the gas-phase dissociative ionization e⁻ + LaH(OMe)2 → LaH(OMe) + OCH3⁺ (rearranged) + 2 e⁻ by r²SCAN-D4//ωB97X-D3(BJ) (remark: not checked against measurements) → minimum energy thermochemically required for the reaction at 0 K 11.96 eV
clean RuAl(110), C atom (in C14H17Ru; bonded to H and 2 C, and to 2 Ru of the surface) of reacted Ru(EtCp)2 (split into C14H17Ru (on Al and Ru) and H (on Ru)), coverage 1.00 per nm² by r²SCAN ΔSCF on r²SCAN+rVV10 geometries (remark: its lab check passed, but had no case like this; other products may be lower) → EB(C 1s) (EF = 0, calibrated to one experimental line) 284.63 eV